Sc2TmK3S6 [C2/m]; DFT (r2SCAN); mean K Bader volume: 20.5 Å^3; mean Tm Bader volume: 14.3 Å^3; mean Sc Bader volume: 10.4 Å^3; mean S Bader volume: 31.3 Å^3